DFT results

Ba2AuCu (space group #38), (010)-oriented surface, 9.1-Å-thick slab
functional: r²SCAN
remark: doubtful
D(E) averaged from about 0.2 eV below to about 0.2 eV above E_F: 0.820 states/eV per atom

VGeSb, slab model of the (100) surface, approximately 7 Å thick, indexed in the unit cell of the ordered structure
functional: r²SCAN
D(E) averaged from about 0.2 eV below to about 0.2 eV above E_F: 0.321 states/eV per atom
spin polarization P close to the Fermi level: -64.38 %
highest spin magnetic moment among all atomic sites: 1.874 Bohr magnetons

Mg8Pt2Bi3 (space group #65), (110)-oriented surface, 15.3-Å-thick slab
functional: HSE
D(E) averaged from about 0.2 eV below to about 0.2 eV above E_F: 0.302 states/eV per atom

NiCu4Al2 (space group R3m), (11-20) surface, 6.6 Å film
functional: r2SCAN+rVV10
D(E) averaged from about 0.2 eV below to about 0.2 eV above E_F: 0.433 states/eV per atom

Sc2MnRh3 (space group #65), (100)-oriented surface, 8.7-Å-thick slab
functional: GGA-PBEsol
D(E) averaged from about 0.2 eV below to about 0.2 eV above E_F: 0.583 states/eV per atom
spin polarization P close to the Fermi level: -10.94 %
highest spin magnetic moment among all atomic sites: 4.009 Bohr magnetons

Hf2Zr3Rh3 (space group #71), (010)-oriented surface, 11.7-Å-thick slab
functional: GGA-PBEsol
D(E) averaged from about 0.2 eV below to about 0.2 eV above E_F: 0.921 states/eV per atom

Hf5CN4 (space group C2/m)
functional: GGA-PBEsol
D(E) averaged from about 0.2 eV below to about 0.2 eV above E_F: 0.277 states/eV per atom

Y6PdBi2 (space group #189), (10-10)-oriented surface, 21.7-Å-thick slab
functional: r2SCAN+D3(BJ)-ATM
D(E) averaged from about 0.2 eV below to about 0.2 eV above E_F: 1.160 states/eV per atom

VNbO4 (space group Pbcn), (010) surface, 17.2 Å film
functional: r²SCAN
D(E) averaged from about 0.2 eV below to about 0.2 eV above E_F: 0.150 states/eV per atom
spin polarization P close to the Fermi level: 100 %
highest spin magnetic moment among all atomic sites: 1.552 Bohr magnetons

Mg2InN, slab model of the (11-20) surface, ≈8-Å-thick layer with the outermost In substituted by Sc, indices in the ordered crystal's lattice basis
functional: HSE
remark: doubtful
D(E) averaged from about 0.2 eV below to about 0.2 eV above E_F: 0.245 states/eV per atom

MgInSnBi (space group #99), (110)-oriented surface, 14.6-Å-thick slab
functional: HSE
remark: doubtful
D(E) averaged from about 0.2 eV below to about 0.2 eV above E_F: 0.361 states/eV per atom

Ta2Ni3Zn (space group #194), (10-10)-oriented surface, 12.6-Å-thick slab
functional: HSE
D(E) averaged from about 0.2 eV below to about 0.2 eV above E_F: 0.653 states/eV per atom

V2Mo2Al3 (space group #166)
functional: r²SCAN
D(E) averaged from about 0.2 eV below to about 0.2 eV above E_F: 0.753 states/eV per atom

CoPtNi2 (space group #139)
functional: PBEsol+SOC
D(E) averaged from about 0.2 eV below to about 0.2 eV above E_F: 1.352 states/eV per atom
highest spin magnetic moment among all atomic sites: 1.740 Bohr magnetons
maximum absolute site-resolved orbital moment m_orb: 0.085 Bohr magnetons

Y3Co2Ni (space group #123)
functional: GGA-PBEsol
D(E) averaged from about 0.2 eV below to about 0.2 eV above E_F: 0.547 states/eV per atom
spin polarization P close to the Fermi level: -0.08 %
Hill shear modulus: 42.11 GPa
modulus of elasticity (Hill average): 109.7 GPa
elastic stiffness c11: 160.5 GPa
elastic stiffness c12: 41.68 GPa

Pt3AuZn4 (space group #123), (110)-oriented surface, 6.0-Å-thick slab
functional: GGA-PBEsol
remark: doubtful
D(E) averaged from about 0.2 eV below to about 0.2 eV above E_F: 0.380 states/eV per atom

MnFe2Ga (space group #71)
functional: GGA-PBEsol
remark: doubtful: it relaxed to a cell whose proportions differ from the given one's by over 8%
D(E) averaged from about 0.2 eV below to about 0.2 eV above E_F: 1.001 states/eV per atom
mean carrier speed at the Fermi energy: 2.002 10⁵ m/s
spin polarization P close to the Fermi level: 24.51 %
highest spin magnetic moment among all atomic sites: 2.025 Bohr magnetons

Ir5CoAl4 (space group P4/mmm), (110) surface, 4.2 Å film
functional: r²SCAN
D(E) averaged from about 0.2 eV below to about 0.2 eV above E_F: 0.642 states/eV per atom
spin polarization P close to the Fermi level: -15.40 %
highest spin magnetic moment among all atomic sites: 2.240 Bohr magnetons

ZrAuIn (space group #186), (11-20)-oriented surface, 4.6-Å-thick slab
functional: GGA-PBEsol
D(E) averaged from about 0.2 eV below to about 0.2 eV above E_F: 1.050 states/eV per atom

Ir4Ni (space group #166), (0001)-oriented surface, 10.7-Å-thick slab
functional: r²SCAN
D(E) averaged from about 0.2 eV below to about 0.2 eV above E_F: 1.496 states/eV per atom

Ta2NbWC3 (space group R3m), (11-20) surface, 7.7 Å film
functional: r²SCAN
D(E) averaged from about 0.2 eV below to about 0.2 eV above E_F: 0.609 states/eV per atom

Rh2InSn (space group #139)
functional: r²SCAN
D(E) averaged from about 0.2 eV below to about 0.2 eV above E_F: 0.478 states/eV per atom
mean carrier speed at the Fermi energy: 5.346 10⁵ m/s

Rh4Ni5 (space group #139), (100)-oriented surface, 15.5-Å-thick slab
functional: r²SCAN
D(E) averaged from about 0.2 eV below to about 0.2 eV above E_F: 1.041 states/eV per atom
spin polarization P close to the Fermi level: -39.93 %
highest spin magnetic moment among all atomic sites: 1.209 Bohr magnetons

Ca3Ni2Ga3 (space group #12), (010)-oriented surface, 10.2-Å-thick slab
functional: HSE
remark: doubtful
D(E) averaged from about 0.2 eV below to about 0.2 eV above E_F: 0.351 states/eV per atom

Ir2ZnAl, (110) film, about 13 Å thick, with Co for the outermost Ir
functional: r²SCAN
remark: doubtful
D(E) averaged from about 0.2 eV below to about 0.2 eV above E_F: 0.373 states/eV per atom

IrPdCuGa (space group #216), (110)-oriented surface, 10.6-Å-thick slab
functional: r²SCAN
D(E) averaged from about 0.2 eV below to about 0.2 eV above E_F: 0.519 states/eV per atom

Ta2AuAl (space group #123), (110)-oriented surface, 6.0-Å-thick slab
functional: r2SCAN+rVV10
D(E) averaged from about 0.2 eV below to about 0.2 eV above E_F: 0.731 states/eV per atom

CoCu4, slab model of the (0001) surface, slab thickness ca. 10 Å, Miller indices {111} referred to the underlying cubic lattice
functional: rVV10+SOC
D(E) averaged from about 0.2 eV below to about 0.2 eV above E_F: 0.533 states/eV per atom
highest spin magnetic moment among all atomic sites: 1.455 Bohr magnetons
maximum absolute site-resolved orbital moment m_orb: 0.054 Bohr magnetons

TiMo4 (space group R-3m), (0001) surface, 4.5 Å film
functional: GGA-PBEsol
D(E) averaged from about 0.2 eV below to about 0.2 eV above E_F: 1.389 states/eV per atom

ordered TaW0.5Mo0.5 (space group #123), (110)-oriented surface, 6.8-Å-thick slab
functional: GGA-PBEsol
D(E) averaged from about 0.2 eV below to about 0.2 eV above E_F: 0.998 states/eV per atom

TaNi3 (space group #194), (10-10)-oriented surface, 8.8-Å-thick slab
functional: r2SCAN+rVV10
D(E) averaged from about 0.2 eV below to about 0.2 eV above E_F: 0.452 states/eV per atom

YScRuAg (space group #99), (110)-oriented surface, 11.7-Å-thick slab
functional: optB88-vdW
D(E) averaged from about 0.2 eV below to about 0.2 eV above E_F: 0.698 states/eV per atom